Computed values

Compound; Symmetry; Case; Theory; Frequency below which phonons contribute 50% of κ_L [1/cm]; Frequency below which phonons contribute 90% of κ_L [1/cm]
tetragonal yttrium pyrogermanate; -; T = 600 K; r2SCAN meta-GGA; 61; 131
Ag4P10Sn; R3m; T = 300 K; r2SCAN meta-GGA; 35; 133
Cl4MgNa2; Pbam; T = 300 K; r2SCAN meta-GGA; 61; 189
CaGd2O4; Fd-3m; T = 300 K; r2SCAN meta-GGA; 44; 99
Ba2Mg(BO3)2; R-3m; at 300 K; r2SCAN meta-GGA; 72; 255
Ag2GaInSe2Te2; C2; T = 300 K; r2SCAN+rVV10; 29; 82
silicon diselenide (SiSe2); P2_1/c; T = 300 K; r2SCAN+rVV10; 37; 142
Cd4SSeTe2; I-42m; T = 300 K; r2SCAN+rVV10; 23; 64